Computed values

When F on O's site next to Si on La's site in hexagonal La2O3 (P-3m1) (charge +1, spin 1/2, on the O site with 6 La at a mean 2.73 Å, about C1 symmetry, nucleus: La with 6 O at 2.33 to 2.83 Å and 1 F at 2.73 Å, with the most spin) is calculated with DD-PBE0 on HSE06 geometries (remark: hardly checked against measurements for such a metal; this charge is never the stable one; the cell is far too small for this state; the orbital term is left out, and may be large; the isotropic part lacks core polarization), the A_iso(¹³⁹La) is 64.9 MHz and the lanthanum-139 axial hyperfine parameter b (with A∥ = a + 2b) is 12.1 MHz.